crystal; symmetry; theory; result
Na2Cr2AsS6; C2/m; r2SCAN; "effective electron mass at 5° to the a* axis 1.9 m_0; effective electron mass at 5° to the c direction 2.6 m_0; m_e* along b 2.7 m_0"
orthorhombic PbCl2; -; r2SCAN+rVV10; "m_e* along b 0.35 m_0; electron effective mass along the a axis 0.85 m_0; m_e*[001] 2.2 m_0"
CsKPdS2; Imm2, orthorhombic; r2SCAN+rVV10; "electron effective mass along the a axis 0.66 m_0; m_e* along b 1.1 m_0; m_e*[001] 8.8 m_0"
PuSeF; P21/m, monoclinic; r2SCAN; "electron effective mass along the a axis 2.6 m_0; m_e* along b 12 m_0"
LiHgGaF6; P-31c; r2SCAN; "effective mass of conduction electrons within the a–b plane 0.58 m_0; m_e*[001] 0.53 m_0"
Ca3Mn2Si3O12; I41/a, tetragonal; r2SCAN+U; "effective mass of conduction electrons within the a–b plane 15 m_0; m_e*[001] 48 m_0"
MgMn2O4; Cc, monoclinic; r2SCAN+U; "effective electron mass at 5° to the c direction 1.5 m_0; m_e* along b 2.6 m_0; effective electron mass at 5° to the a* axis 6.1 m_0"
CsMnPuS3; Cmcm, orthorhombic; r2SCAN+rVV10; "m_e*[001] 0.54 m_0; electron effective mass along the a axis 2.0 m_0; m_e* along b 22 m_0"
CaCoO3; P21/m, monoclinic; r2SCAN+U; "m_e* along b 2.0 m_0; effective electron mass at 15° to the a direction 18 m_0; effective mass of electrons at an angle of 15° to the normal of the ab plane 40 m_0"
AcNbVO6; C2, monoclinic; r2SCAN+U; "effective electron mass at 6° to the a* axis 10 m_0; m_e* along b 11 m_0; effective electron mass at 6° to the c direction 35 m_0"
Ta2O3(SeO3)2; P21/c; r2SCAN; "electron effective mass along the a axis 3.5 m_0; m_e* along b 5.6 m_0; out-of-plane (⊥ ab) electron effective mass m* 10 m_0"
CsRbNa2I4; P2/m, monoclinic; r2SCAN+rVV10; "out-of-plane (⊥ ab) electron effective mass m* 0.32 m_0; m_e* along b 0.34 m_0; electron effective mass along the a axis 0.34 m_0"